First-principles data

Formula; Space group; System; Theory; Remark; Formation energy [eV/atom]
BaCaV2O6; P-6m2; -; DFT (LDA); doubtful: it includes the strain energy of another functional's geometry; -3.03
TaWMoN3; Amm2; -; DFT (r2SCAN); -; -0.66
trigonal Al₄TeSeS₂; P3m1; ordered P3m1 structure with 12% unlike-atom pairs; PBE+D3(BJ); -; -0.64
rhombohedral BiSbSe₃; R3m; -; PBE+D3; -; -0.33
HfTi3Si8; Imm2; -; DFT-PBEsol; doubtful: it includes the strain energy of another functional's geometry; -0.65
rhombohedral LaSbAl₂O₆; R32; -; DFT-PBEsol; -; -2.77
rhombohedral Zn₂In₃AlO₈; R-3m; -; DFT-PBE; doubtful: it includes the strain energy of another functional's geometry; -1.68
trigonal SbBP₂; P3m1; -; PET-OMat-S (machine-learned potential); -; 0.22
monoclinic In₈N₅Sb₃; Pm; -; DFT-PBE; -; 0.28
rhombohedral Y₂Sc₃N₅; R-3m; -; DFT-PBEsol; -; -1.96
orthorhombic TaWAl₄; Cmmm; -; PET-OMAD-S (machine-learned potential); -; -0.04
Hf4S4SeTe3; R3m; -; DFT-PBEsol; -; -1.23